{"formula": "Ca2ZrO4", "sg": "P4122", "xc": "r²SCANh", "computed Eg [eV]": 5.60}
{"formula": "As₄AuSn₅", "sg": "I4/mmm", "xc": "r²SCAN+rVV10", "computed Eg [eV]": 0.00}
{"formula": "Cu₃K₃P₂", "sg": "R3̄m", "xc": "HSE06", "computed Eg [eV]": 2.09}
{"formula": "Sr12Al14O33", "sg": "P1", "xc": "r²SCAN0", "computed Eg [eV]": 4.99}
{"formula": "brookite TiO2", "sg": "Pbca", "experiment": "band gap 3.2 eV (brookite, direct)", "xc": "HSE06", "computed Eg [eV]": 3.91}
{"formula": "AsKO₃", "sg": "P2₁2₁2₁", "xc": "r2SCAN", "computed Eg [eV]": 4.18}
{"formula": "As₂InSe₆", "sg": "C2/c", "xc": "HSE06", "computed Eg [eV]": 0.00}
{"formula": "GeMg₂N₄Sn", "sg": "Pmn2₁", "xc": "G0W0 with spin-orbit coupling", "computed Eg [eV]": 3.09}